Calculations on an H atom (neighbours Ga at 1.60 Å (which has 3 O), Zn at 2.14 Å (4 O), Zn at 2.25 Å (3 O); nearest O at 2.59 and 2.68 Å) at an O vacancy holding one H (charge 0; as H on metal; the missing O was bonded to 1 Ga and 3 Zn; nearest metals Ga at 1.7 Å, Zn at 2.2 Å, Zn at 2.3 Å, Zn at 2.7 Å and Zn at 3.3 Å) in amorphous Ga-Zn-O with Ga:Zn = 1:5 with LAK on r2SCAN geometries (remark: a learned potential made the glass; it may ionize in a larger cell; this form is never the stable one in HSE06) yield a s-like net spin within the atom's PAW radius of 0.002 electrons.

Calculations on a Ga atom (neighbours O at 1.84, 1.88 and 1.91 Å; nearest metal Zn at 2.68 Å; 1.57 Å from the defect) with the most spin in its sphere at an O vacancy (charge +1; the missing O was bonded to 1 In, 1 Ga and 1 Zn; nearest metals Ga at 1.6 Å, Zn at 2.4 Å, In at 3.3 Å, Zn at 3.3 Å and Zn at 3.4 Å) in low-density amorphous InGaZnO$_4$ (5.24 g/cm³) with HSE06 on r2SCAN geometries (remark: a learned potential made the glass; this form is never the stable one in HSE06) yield a s-like net spin within the atom's PAW radius of 0.136 electrons, an atomic p spin population (PAW sphere) of 0.115 electrons and a spin-up minus spin-down d occupation in the atom's PAW sphere of 0.010 electrons.

With HSE06 on r2SCAN geometries, we obtain for an O atom (neighbours Ga at 1.84 Å (which has 4 O), Ga at 1.96 Å (3 O), Zn at 2.10 Å (4 O), Ga at 2.33 Å (5 O); 2.71 Å from the defect) at an O vacancy (charge +1; the missing O was bonded to 1 In and 2 Ga; nearest metals Ga at 1.7 Å, In at 2.7 Å, Ga at 2.9 Å, Ga at 3.0 Å and Zn at 3.1 Å) in amorphous indium gallium zinc oxide with an atomic ratio of In:Ga:Zn = 1:2:1 (remark: a learned potential made the glass; this form is never the stable one in HSE06) a s-like net spin within the atom's PAW radius of 0.007 electrons and an atomic p spin population (PAW sphere) of 0.047 electrons.

Calculations on an In atom (neighbours O at 2.14, 2.15, 2.16, 2.17, 2.21 and 2.27 Å; nearest metal Zn at 3.20 Å; 4.55 Å from the defect) at an O vacancy (charge +1; the missing O was bonded to 2 In and 2 Zn; nearest metals In at 1.9 Å, Zn at 2.2 Å, In at 2.3 Å, Zn at 2.6 Å and In at 3.4 Å) in amorphous indium gallium zinc oxide with an atomic ratio of In:Ga:Zn = 4:2:3 with HSE06 on r2SCAN geometries (remark: a learned potential made the glass; this form is never the stable one in HSE06) yield a s-like net spin within the atom's PAW radius of 0.001 electrons, an atomic p spin population (PAW sphere) of 0.001 electrons and a spin-up minus spin-down d occupation in the atom's PAW sphere of 0.001 electrons.

Calculations on a Zn atom (neighbours O at 1.93, 1.94, 1.96 and 2.28 Å; nearest metal Zn at 2.84 Å; 2.06 Å from the defect) at an O vacancy (charge +1; the missing O was bonded to 1 Ga and 3 Zn; nearest metals Zn at 1.9 Å, Zn at 2.0 Å, Zn at 2.1 Å, Ga at 2.1 Å and Ga at 3.2 Å) in amorphous Ga-Zn-O with Ga:Zn = 1:1 with LAK on r2SCAN geometries (remark: a learned potential made the glass; this form is never the stable one in HSE06) yield a s-like net spin within the atom's PAW radius of 0.012 electrons, an atomic p spin population (PAW sphere) of 0.014 electrons and a spin-up minus spin-down d occupation in the atom's PAW sphere of 0.008 electrons.

With LAK on r2SCAN geometries, we obtain for a Ga atom (neighbours O at 1.83, 1.84 and 1.86 Å; nearest metal Ga at 3.09 Å; 1.74 Å from the defect) at an O vacancy (charge +1; the missing O was bonded to 1 In and 2 Ga; nearest metals Ga at 1.7 Å, In at 1.9 Å, Ga at 2.5 Å, Ga at 3.3 Å and In at 3.4 Å) in amorphous In-Ga-O with In:Ga = 1:1 (remark: a learned potential made the glass; this form is never the stable one in HSE06) a s-like net spin within the atom's PAW radius of 0.042 electrons, an atomic p spin population (PAW sphere) of 0.072 electrons and a spin-up minus spin-down d occupation in the atom's PAW sphere of 0.012 electrons.

With LAK on r2SCAN geometries, we obtain for an O atom (neighbours Ga at 1.90 Å (which has 5 O), Ga at 1.96 Å (5 O), Zn at 2.03 Å (4 O), Zn at 2.12 Å (5 O); 2.67 Å from the defect) at interstitial H (charge 0; as H on metal; nearest metals Zn at 1.6 Å, Ga at 2.5 Å, Zn at 2.8 Å, Ga at 3.0 Å and In at 3.2 Å) in amorphous indium gallium zinc oxide with an atomic ratio of In:Ga:Zn = 1:3:2 (remark: a learned potential made the glass; the structure isn't a minimum in HSE06; this form is never the stable one in HSE06) a s-like net spin within the atom's PAW radius of 0.004 electrons and an atomic p spin population (PAW sphere) of 0.088 electrons.

With r²SCAN, we obtain for an H atom (neighbours Zn at 1.77 Å (which has 3 O), In at 1.95 Å (5 O); nearest O at 2.74 and 2.82 Å; H at 1.74 Å) at an O vacancy holding two H (charge +1; as two H on metals; the missing O was bonded to 4 In and 1 Zn; nearest metals Zn at 1.9 Å, In at 2.4 Å, In at 2.6 Å, In at 2.8 Å and In at 2.8 Å) in amorphous In-Zn-O with In:Zn = 5:1 (remark: a learned potential made the glass; the structure isn't a minimum in HSE06; this form is never the stable one in HSE06) a s-like net spin within the atom's PAW radius of 0.103 electrons.